Simulation summary

| Crystal | Symmetry | Case | Method | Remark | Result |
|---|---|---|---|---|---|
| Co3Au | Pm-3m | - | GGA-PBE | - | calculated density 12.23 g/cm3; average nearest-neighbor distance ⟨d$_{NN}$⟩ 2.618 Å; a-axis lattice constant 3.702 Å; average bond length from Au to its 12 closest atoms 2.618 Å; average bond length from Co to its 12 closest atoms 2.618 Å |
| Nb$_{2}$SC | Imm2, orthorhombic | (010) surface, 9.5 Å thick | PET-MAD-S 1.6 (machine-learned potential) | - | surface energy γ 2.36 J m⁻² |
| Na3LiCu4O4 | Imm2 | - | HSE06+D4 | doubtful: it includes the strain energy of another functional's geometry | mixing energy relative to LiCuO and NaCuO in the I4/mmm structure 35.91 meV per atom |
| Ge5Si | P3m1 | (11-20) surface, 8.1 Å film, hydrogen-capped | BLYP | - | CBM depth below vacuum 3.34 eV |
| YScCl$_{6}$ | R3, rhombohedral | - | GLLB-SC | doubtful | electron band mass 2.96 mₑ |
| NbSSe | R3m, rhombohedral | - | PBE+D3(BJ) | - | a-axis lattice constant 3.360 Å; unit-cell edge length c 18.12 Å; calculated density 5.737 g/cm3; average nearest-neighbor distance ⟨d$_{NN}$⟩ 2.505 Å; mean interlayer d-spacing 6.039 Å |
| InSbSTe2 | R3m | - | MACE-MPA-0+D3(BJ) (machine-learned potential) | - | formation energy per atom -0.29 eV per atom |
| YInN$_{2}$ | P4/mmm, tetragonal | (110) surface, 4.8 Å thick | GGA-PBE | doubtful: the k-mesh, or the interpolation on it, may be too coarse | DOS at E$_{F}$ 0.082 states/eV per atom |
| WMo3O12 | Cm | - | rev-vdW-DF2 | doubtful | orientationally averaged effective hole mass (harmonic average) 1.789 mₑ |
| Si$_{2}$P$_{2}$O | Cmc2$_{1}$, orthorhombic | (010) surface, 6.4 Å thick | PBE0@PBE | - | ionisation energy 6.17 eV |
| GeSi$_{4}$ | C2/m, monoclinic | (001) surface, H-terminated 8.3 Å slab | HSE06@PBE | - | CBM depth below vacuum 3.26 eV |
| GaAlP$_{2}$ | Pmc2$_{1}$, orthorhombic | (010) surface, 13.3 Å thick | PBE+D3 | doubtful: it includes the strain energy of another functional's geometry | surface energy γ 1.04 J m⁻² |